Computed values

When As4 Ga3 In3 P2 (P3m1) (+2.4% biaxial strain parallel to (11-20)) is calculated with r2SCAN, the out-of-plane strain normal to (11-20) is -1.302 %.